Crystal	Case	Theory	Mg 3s share of the extra electron's orbital in the rearranged anion [%]	F 2p share of the extra electron's orbital in the rearranged anion [%]	Share of the extra electron's orbital in the rearranged anion that lies outside the free atoms' occupied shells [%]	Root-mean-square radius of the extra electron's orbital in the rearranged anion [Å]
gaseous [MgF2]2	name: magnesium difluoride dimer	ωB97M-V//ωB97X-D3(BJ)	69	5	23	2.1